First-principles data

SCAN+rVV10 run on Ti5Ir4Al [P4/mmm] (remark: doubtful: it includes the strain energy of another functional's geometry) finished: ΔH_f = -0.9 eV per atom
DFT-LDA run on Ti3InSi2 [P4/mmm] finished: ΔH_f = -0.5 eV per atom
DFT (PBEsol) run on CsBaP [P4/nmm] finished: ΔH_f = -0.7 eV per atom
r²SCAN+SOC run on Ti2TaMo2 [R-3m] finished: ΔH_f = -0.1 eV per atom
rev-vdW-DF2 run on MgZrPdZn [F-43m] finished: ΔH_f = -0.5 eV per atom
MS-PBEl run on Cs2MnI5Br [I4mm] finished: ΔH_f = -1.0 eV per atom
PBEsol+D3(BJ) run on stannite CZGeS [I-42m] finished: ΔH_f = -0.6 eV per atom
DFT (PBEsol) run on HfTaTi2N2 [Pm] finished: ΔH_f = -1.3 eV per atom
AM05 run on Mn3Pb [P63/mmc] finished: ΔH_f = 0.4 eV per atom
r²SCAN-L run on Sn5S2SeTe2 [C2/m] (remark: doubtful: it includes the strain energy of another functional's geometry) finished: ΔH_f = -0.3 eV per atom
PET-OMat-S (machine-learned potential) run on AgIn3As2Te2 [P-4m2] finished: ΔH_f = -0.3 eV per atom
r2SCAN meta-GGA run on BiPTe2I2 [Pm] (remark: doubtful: it includes the strain energy of another functional's geometry) finished: ΔH_f = -0.2 eV per atom
rev-vdW-DF2 run on As2Se3 [P-3m1] finished: ΔH_f = -0.1 eV per atom; vs experiment: As2Se3 (phase not stated): formation enthalpy = -103 kJ/mol (single crystal, 298.15 K, uncertainty 21 kJ/mol, direct synthesis calorimetry)
HSE06 hybrid DFT run on YHfIr2Al [I-4m2] finished: ΔH_f = -1.0 eV per atom
DFT-LDA run on AuPt2Zn [P4/mmm] (remark: doubtful: it includes the strain energy of another functional's geometry) finished: ΔH_f = -0.2 eV per atom
r2SCAN meta-GGA run on LiCrSe2 [R3m] finished: ΔH_f = -1.1 eV per atom
DFT (PBEsol) run on Zr2W3N5 [P-6m2] finished: ΔH_f = -0.9 eV per atom
r²SCAN+D3(BJ) run on Zr2PtS3Se3 [P3m1] finished: ΔH_f = -1.3 eV per atom
PET-MAD-S 1.6 (machine-learned potential) run on Mg2CdZn2Te5 [I-4m2] finished: ΔH_f = -0.8 eV per atom
BEEF-vdW run on YBrCl2 [P1] finished: ΔH_f = -2.4 eV per atom
WC run on Ba2CaF6 [Immm] finished: ΔH_f = -4.0 eV per atom
HSE06 hybrid DFT run on Pb2SnF8 [C2/m] finished: ΔH_f = -2.5 eV per atom
r2SCAN meta-GGA run on Pb3Sn2Se2Te3 [R3m] finished: ΔH_f = -0.5 eV per atom
SOGGA run on Ba2Mg2O2SeTe [P3m1] (remark: doubtful: it includes the strain energy of another functional's geometry) finished: ΔH_f = -2.0 eV per atom